First-principles data

Formula  Case  Method  Remark  Energy of the solute at its most stable segregation site minus that at an interstitial site in bulk Al3Sc [eV]
interstitial C at the coincidence interface of Al3Sc(111) with N-terminated TiN(111)  one solute atom per 0.87 nm², matched at 1:4 surface cells, rotated by 0°, TiN strained by -3.4% and -3.4%  DFT (PBEsol)  not checked against measurements; an idealized interface, with no sites tried inside the TiN  -0.10